Calculations on monoclinic LaNi3Zn9 (C2/m) with DFT (r2SCAN) yield a states at the Fermi level per eV per atom of its element (La 5d) of 1.45, a states at the Fermi level per eV per atom of its element (La 4f) of 0.072, a states at the Fermi level per eV per atom of its element (Ni 3d) of 0.57 and a states at the Fermi level per eV per atom of its element (Zn 3d) of 0.011. With DFT (r2SCAN), we obtain for hexagonal AuNi2Zn3Zr3 (P-62m) a volume of 16.4 Å³/atom.